First-principles data

Calculations on a Rh_Ga center in wurtzite gallium nitride (total magnetic moment 1 μB for q = +1 and 2 μB for q = 0) with HSE06 yield a generalised configuration coordinate offset ΔQ between the +1 and 0 charge states of 1.44 amu^½ Å and a largest single-atom relaxation between charge states +1 and 0 of 0.15 Å.

Calculations on an As_O center in monoclinic hafnium oxide (oxygen site having 3 hafnium neighbours, mean distance 2.08 Å, excess of spin-up over spin-down worth 1 μB at charge 0 and 0 μB at charge -1) with HISS (remark: one charge is never the lowest (negative U)) yield a generalised configuration coordinate offset ΔQ between the 0 and -1 charge states of 2.41 amu^½ Å and a largest single-atom relaxation between charge states 0 and -1 of 0.15 Å.

With HSE06, we obtain for a Feᵢ center in β-silicon nitride (space group P6₃/m, #176) (total magnetic moment 3 μB for q = +1 and 2 μB for q = 0) a generalised configuration coordinate offset ΔQ between the +1 and 0 charge states of 0.71 amu^½ Å and a largest single-atom relaxation between charge states +1 and 0 of 0.04 Å.

With HISS, we obtain for a V_Si center in 4H-silicon carbide (at the k site of the Si sublattice, magnetization 3 μB (charge state -1) and 2 μB (charge state -2), metastable geometry in charge state -1) a generalised configuration coordinate offset ΔQ between the -1 and -2 charge states of 0.81 amu^½ Å and a largest single-atom relaxation between charge states -1 and -2 of 0.06 Å.

With r2SCAN, we obtain for the (V_Si + Al_Si) complex in diamond cubic silicon (space group Fd3̄m, #227) (total magnetic moment 2 μB for q = -1 and 1 μB for q = -2) (remark: the spin is unsure; it has rearranged away from the named sites) a generalised configuration coordinate offset ΔQ between the -1 and -2 charge states of 0.63 amu^½ Å and a largest single-atom relaxation between charge states -1 and -2 of 0.04 Å.

With DD-r²SCAN, we obtain for a Pd_Si center in quartz (silica) (space group P3₂21, #154) (spin state with total moment 2 μB for defect charge 0 and 1 μB for defect charge -1, metastable form of the defect at charge -1) (remark: the spin is unsure; a lower state was found) a generalised configuration coordinate offset ΔQ between the 0 and -1 charge states of 3.71 amu^½ Å and a largest single-atom relaxation between charge states 0 and -1 of 0.31 Å.

Calculations on a Hᵢ center in germanium-I (total magnetic moment 0 μB for q = +1 and 1 μB for q = 0) with DD-r²SCAN (remark: one charge is never the lowest (negative U); depends on the cell's size) yield a generalised configuration coordinate offset ΔQ between the +1 and 0 charge states of 0.73 amu^½ Å and a largest single-atom relaxation between charge states +1 and 0 of 0.02 Å.

Calculations on a Sn_Zn center in zinc-blende ZnS (total magnetic moment 1 μB for q = +1 and 0 μB for q = 0) with DD-r²SCAN yield a generalised configuration coordinate offset ΔQ between the +1 and 0 charge states of 5.45 amu^½ Å and a largest single-atom relaxation between charge states +1 and 0 of 0.34 Å.

With HSE06, we obtain for an Os_Al center in alpha-alumina (total magnetic moment 2 μB for q = +1 and 1 μB for q = 0) a generalised configuration coordinate offset ΔQ between the +1 and 0 charge states of 0.96 amu^½ Å and a largest single-atom relaxation between charge states +1 and 0 of 0.09 Å.

With HSE06, we obtain for a V_O center in hexagonal lanthanum oxide (6-fold La-coordinated O site, mean distance 2.73 Å, total magnetic moment 0 μB for q = +2 and 1 μB for q = +1, metastable configuration for q = +2) a generalised configuration coordinate offset ΔQ between the +2 and +1 charge states of 4.05 amu^½ Å and a largest single-atom relaxation between charge states +2 and +1 of 0.23 Å.

Calculations on the (Hᵢ + V_Zn) complex in IGZO (space group P2/m, #10) (cation-ordered structure, total magnetic moment 1 μB for q = 0 and 0 μB for q = -1) with HSE06 (remark: one charge is never the lowest (negative U)) yield a generalised configuration coordinate offset ΔQ between the 0 and -1 charge states of 4.74 amu^½ Å and a largest single-atom relaxation between charge states 0 and -1 of 0.37 Å.

With HSE06, we obtain for oxygen interstitial near the heterointerface of an amorphous HfO₂ film on amorphous In₃GaZn₂O₈ (1.0 Å into the amorphous HfO2 from interface 1, bonded to 1 In + 2 O at charge +2, bonded to 1 Hf + 1 In + 1 Zn at charge -2) (remark: one site in one model; a metastable level; the glass itself may hold the carrier; this method missed its lab check; includes rebonding) a mass-weighted structural difference between the equilibrium geometries in charge states 0 and -1 of 11.0 amu^½ Å.